First-principles data

Q: What does r2SCAN+rVV10 give for Fm-3m ThO2(111) on F-43m GaP(111)B, fit 2?
A: The interface separation energy is 0.926 J m⁻², the shortest interatomic distance across the interface is 1.83 Å and the dipole potential step across the interface is -0.666 eV.

Task: estimate the r2SCAN+rVV10 result for Pt(111) on Al2O3(0001) (corundum structure).
Answer: interfacial distance 2.32 Å

Q: What does r2SCAN with HSE06 band edges give for the InAlP<sub>2</sub>(001)/NiGa interface (remark: this method failed a lab check: a barrier's change between two contacts on one III–V crystal; this method failed a lab check: a barrier's change between two nitrides or other such compounds on Si or Ge)?
A: The Schottky barrier Φ<sub>n</sub> is 1.22 eV and the Schottky barrier Φ<sub>p</sub> is 1.01 eV.

Task: estimate the r2SCAN result for V<sub>3</sub>Sn (#63).
Answer: calculated density 7.20 g/cm^3, energy relative to competing phases 52 meV per atom, E<sub>coh</sub> 4.41 eV/atom and density of states at the Fermi level 0.76 per eV per atom

Q: What does r2SCAN+rVV10 give for a film of trigonal Ta<sub>2</sub>C(0001) on tetragonal BaO<sub>2</sub>(001)?
A: The shortest interatomic distance across the interface is 2.10 Å and the dipole potential step across the interface is 0.346 eV.

Q: What does r2SCAN+rVV10 give for a film of orthorhombic PbBi<sub>2</sub>S<sub>4</sub>(100) on rhombohedral GeSb<sub>2</sub>Te<sub>4</sub>(0001)?
A: The interface separation energy is 0.351 J m⁻², the shortest interatomic distance across the interface is 3.36 Å and the dipole potential step across the interface is 0.0103 eV.

Task: estimate the r2SCAN+rVV10 with HSE06 band edges result for R-3m RbTmO2(10-14) on I41/amd TiO2(101) (remark: 4f levels left out).
Answer: VBO (RbTmO<sub>2</sub> relative to TiO<sub>2</sub>) 1.66 eV and CBO (RbTmO<sub>2</sub> relative to TiO<sub>2</sub>) 3.18 eV

Q: What does HSE06 + spin-orbit coupling give for the junction between In<sub>x</sub>Al<sub>1−x</sub>P (x = 0.25) and GaAs on GaAs(001)?
A: The CBO (GaAs relative to In<sub>0.25</sub>Al<sub>0.75</sub>P) is 0.0783 eV, the VBO (In<sub>0.25</sub>Al<sub>0.75</sub>P relative to GaAs) is -0.823 eV, the computed E<sub>g</sub>(In<sub>0.25</sub>Al<sub>0.75</sub>P) is 2.05 eV and the computed E<sub>g</sub>(GaAs) is 1.30 eV.

Task: estimate the r2SCAN+rVV10 result for a film of tetragonal YSi<sub>2</sub>(103) on hexagonal MoTe<sub>2</sub>(0001).
Answer: shortest interatomic distance across the interface 3.01 Å and dipole potential step across the interface 0.0662 eV

Task: estimate the r2SCAN+rVV10 result for a film of monoclinic MoO<sub>2</sub>(010) on tetragonal TiAl(110), coincidence cell 3.
Answer: interface separation energy 2.73 J m⁻², shortest interatomic distance across the interface 1.84 Å and work function difference (MoO<sub>2</sub> minus TiAl) 1.90 eV

Q: What does r2SCAN with HSE06 band edges give for an Ag<sub>3</sub>Hf electrode on a-Al<sub>2</sub>O<sub>3</sub> (remark: a learned potential made the glass; doubtful)?
A: The Schottky barrier Φ<sub>p</sub> is 4.44 eV.

Task: estimate the r2SCAN+rVV10 with HSE06 band edges result for a W(110) [Im-3m]/tetragonal SnO<sub>2</sub>(110) Schottky contact (remark: this method failed a lab check: a barrier's change between two metals on one substrate).
Answer: Schottky barrier Φ<sub>n</sub> -0.295 eV and Schottky barrier Φ<sub>p</sub> 3.15 eV